Ca2AuCu3Ge4 in P-4m2, neutral Cu-on-Ge antisite (site 3 of 3), 30-atom cell, from the pure elements
functional: PBEsol
E_f: 1.34 eV

CoPdSi in P4/nmm, neutral Si-on-Pd antisite, 24-atom cell, from the pure elements
functional: PET-OMat-S (machine-learned potential)
E_f: 0.99 eV

Pd9AgSn2 in P4/mmm, neutral tin vacancy defect, 24-atom cell, from the pure elements
functional: LDA
remark: doubtful: it includes the strain energy of another functional's geometry
E_f: 4.35 eV

Sn3Sb2As in I4/mmm, neutral antimony vacancy defect, 30-atom cell, from the pure elements
functional: LDA
remark: doubtful: it includes the strain energy of another functional's geometry
E_f: 1.07 eV

Zr2PbC MAX phase, neutral carbon vacancy defect, 32-atom cell, from the pure elements
functional: LDA
remark: doubtful: it includes the strain energy of another functional's geometry
E_f: 3.24 eV

TaSn3S2Se6 in P3m1, neutral tantalum vacancy defect, 48-atom cell, from the pure elements
functional: r2SCAN
remark: doubtful: it includes the strain energy of another functional's geometry
E_f: 2.73 eV

BaPd5Au7 in C2, neutral Au vacancy (next to 7 Au, 1 Ba and 6 Pd), 26-atom cell, from the pure elements
functional: optB88-vdW
remark: doubtful: it includes the strain energy of another functional's geometry
E_f: 0.93 eV

In6GaAs7 in I-4m2, neutral arsenic vacancy defect (site 2 of 4), 28-atom cell, from the pure elements
functional: r2SCAN
E_f: 2.82 eV

Ge5Si5C2 in P1, neutral germanium vacancy defect (site 4 of 5), 24-atom cell, from the pure elements
functional: r2SCAN
E_f: 1.45 eV

Hg2NiTeO6 in R-3, neutral oxygen vacancy defect, 40-atom cell, from the pure elements
functional: r²SCAN+rVV10
remark: not the ground state; doubtful: it includes the strain energy of another functional's geometry
E_f: 2.63 eV

In5AlPSb5 in P1, neutral indium vacancy defect (site 5 of 5), 36-atom cell, from the pure elements
functional: MS-B86bl
remark: doubtful: it includes the strain energy of another functional's geometry
E_f: 1.90 eV

Ga3AlAsSb3 in P1, neutral Al vacancy, 32-atom cell, from the pure elements
functional: PET-OMat-S (machine-learned potential)
E_f: 1.99 eV

Sr2LaInTe4 in P2/m, neutral indium-on-tellurium antisite defect (next to 2 In, 1 La and 3 Sr), 32-atom cell, from the pure elements
functional: PBEsol
E_f: 3.22 eV

In5Al3PSb7 in Pm, neutral In vacancy (site 4 of 5), 32-atom cell, from the pure elements
functional: PET-OMAD-S+D3(BJ) (machine-learned potential)
E_f: 2.35 eV

La4PdAg3 in Pmm2, neutral silver-on-lanthanum antisite defect (next to 3 Ag and 4 Pd), 32-atom cell, from the pure elements
functional: PET-MAD-S 1.6 (machine-learned potential)
E_f: 1.17 eV

LiSnBr3, neutral Sn vacancy in a sheet, 20-atom cell, from the pure elements
functional: HSE06
remark: doubtful: it includes the strain energy of another functional's geometry
E_f: 2.00 eV

CaMn2NAs in Cmcm, neutral arsenic vacancy defect, 30-atom cell, from the pure elements
functional: r²SCAN+rVV10
remark: doubtful: it includes the strain energy of another functional's geometry
E_f: 3.53 eV

CuBiIn4Se8 in R3m, neutral indium vacancy defect (4-fold site), 28-atom cell, from the pure elements
functional: r2SCAN
E_f: 2.92 eV

Rh3InPbS2 in R-3m, neutral sulfur vacancy defect, 28-atom cell, from the pure elements
functional: HSE06
remark: doubtful: it includes the strain energy of another functional's geometry
E_f: 2.94 eV

MgIn2HfO6 in R3, neutral oxygen vacancy defect (site 1 of 2), 40-atom cell, from the pure elements
functional: r2SCAN
E_f: 4.76 eV

BaPd3Ga2 in P6/mmm, neutral barium vacancy defect, 36-atom cell, from the pure elements
functional: PET-OMat-S (machine-learned potential)
E_f: 1.83 eV

Ca3Cu4Si2 in C2/m, neutral Ca vacancy (13-fold site), 27-atom cell, from the pure elements
functional: HSE06
remark: doubtful: it includes the strain energy of another functional's geometry
E_f: 2.42 eV

LiCuAl2Se4 in I-42m, neutral lithium vacancy defect, 32-atom cell, from the pure elements
functional: r2SCAN
E_f: 2.65 eV

Sc3CuZn3Si2 in P31m, neutral scandium vacancy defect, 27-atom cell, from the pure elements
functional: r2SCAN
E_f: 3.51 eV

RuRh2Pt in I-4m2, neutral platinum-on-ruthenium antisite defect, 32-atom cell, from the pure elements
functional: HSE06
remark: doubtful: it includes the strain energy of another functional's geometry
E_f: -0.33 eV

Sn7Ge5Si4 in P1, neutral silicon vacancy defect (next to 1 Si and 3 Sn), 32-atom cell, from the pure elements
functional: PET-MAD-S 1.6+D3(BJ) (machine-learned potential)
E_f: 1.47 eV

Ta3ReSe8 in Imm2, neutral Se vacancy (site 1 of 4), 24-atom cell, from the pure elements
functional: r²SCAN+rVV10
E_f: 3.42 eV

Y2Ir3CoGa4 in P-4m2, neutral gallium vacancy defect (site 3 of 3), 30-atom cell, from the pure elements
functional: PBEsol
E_f: 1.64 eV

Sr2Mg4Sn3Bi in P-4m2, neutral magnesium-on-tin antisite defect (5-fold site), 30-atom cell, from the pure elements
functional: HSE06
remark: doubtful: it includes the strain energy of another functional's geometry
E_f: 2.37 eV

V13Pd3 in Amm2, neutral vanadium vacancy defect (site 4 of 7), 32-atom cell, V-rich
functional: optB88-vdW
remark: doubtful: it includes the strain energy of another functional's geometry
E_f: 2.43 eV

ScHf3N4 in Pm-3m, neutral Hf vacancy, 32-atom cell, from the pure elements
functional: LDA
remark: doubtful: it includes the strain energy of another functional's geometry
E_f: 3.99 eV

SrMg11Ni in P-1, neutral magnesium vacancy defect (next to 10 Mg), 26-atom cell, from the pure elements
functional: SevenNet-l3i5 (machine-learned potential)
E_f: 0.48 eV